1. thortveitite (Sc2Si2O7) (space group C2/m), -0.5% uniaxial strain along [001]: HSE06 hybrid DFT calculated E<sub>g</sub> (direct) 6.586 eV